{"compound": "CsKWF6", "space_group": "P4/nmm, No. 129", "method": "DFT (LDA)", "density [g/cm³]": 5.275, "mean distance to the nearest neighbour [Å]": 2.167, "lattice constant a [Å]": 5.988, "lattice constant c [Å]": 8.250}
{"compound": "WMoN2", "space_group": "P-3m1, No. 164", "method": "DFT-PBEsol", "density of states within about 0.2 eV of the Fermi level [states/eV per atom]": 0.448, "mean Fermi velocity [10⁵ m/s]": 7.255}
{"compound": "ScBi2FeO6", "space_group": "R3", "method": "DFT-PBE", "volume [Å³ per atom]": 13.6}
{"compound": "D023 ZrAl3", "space_group": "I4/mmm", "system": "at 5 GPa", "method": "SCAN", "density of states within about 0.2 eV of the Fermi level [states/eV per atom]": 0.250}
{"compound": "WMoSeS2Te", "system": "freestanding sheet, uniaxial strain ε_xx = -0.8%, x ∥ shortest lattice vector", "method": "DFT-PBEsol", "transverse strain in the plane [%]": 0.152}
{"compound": "TaWMoAs3", "space_group": "P-6m2, No. 187", "method": "DFT-PBEsol", "density [g/cm³]": 11.69, "mean distance to the nearest neighbour [Å]": 2.551, "lattice constant a [Å]": 3.332, "lattice constant c [Å]": 20.26, "mean distance from the As site to its 6 nearest neighbours [Å]": 2.560}
{"compound": "Lu3Fe13C2", "space_group": "P6/mmm, No. 191", "method": "DFT-PBE", "lattice constant a [Å]": 4.993, "lattice constant c [Å]": 10.69}
{"compound": "AuGaSeTe", "space_group": "R3m, No. 160", "method": "DFT-PBEsol", "density of states within about 0.2 eV of the Fermi level [states/eV per atom]": 0.189, "mean Fermi velocity [10⁵ m/s]": 3.982}
{"compound": "CrCoAs", "space_group": "P4/nmm, No. 129", "method": "PET-OMat-S (machine-learned potential)", "energy of formation [eV per atom]": -0.11}
{"compound": "RbLaBi", "space_group": "I4/mmm", "system": "on the lattice of KLaBi", "method": "LAK", "density of states within about 0.2 eV of the Fermi level [states/eV per atom]": 0.458}
{"compound": "Pd2Ag", "space_group": "Cmcm, No. 63", "system": "under an applied pressure of 8 GPa", "method": "vdW-DF-C09", "volume [Å³ per atom]": 14.6}
{"compound": "CeRu4P12", "space_group": "Im-3, No. 204", "system": "under an applied pressure of 8 GPa", "method": "DFT-r2SCAN", "volume [Å³ per atom]": 14.8}